The band of the antisymmetric Si-O stretch of O bonded to two Si (one mode per cell) at the reacting site after the step O-H* + SiMe3(NMe2) → O-SiMe3* + HNMe2 on (101) surface of α-cristobalite SiO2 with 4.9 Q³ silanols/nm² (cell area 1.6 nm²) was studied in HSE06-D3(BJ) (remark: not checked against measurements; the product may have lower forms), where its per-cell infrared absorption intensity for light polarized normal to the surface equals 340 km/mol.